Simulation summary

| Formula | Space group | Case | Theory | Result |
|---|---|---|---|---|
| Al1 In1 N3 Sc1 | No. 156 | under biaxial strain of -0.5% in the (0001) plane | PBEsol | lowest optical-branch frequency at the BZ center (negative for an imaginary mode) 132.8 cm^-1; average electronic part of the relative permittivity 8.194; direction-averaged n(0) 2.863; ne − no 0.004 |
| ordered Sn0.5Ge0.5O2 | No. 119 | +2.4% [001] uniaxial strain | r²SCAN | lowest optical-branch frequency at the BZ center (negative for an imaginary mode) 159.9 cm^-1 |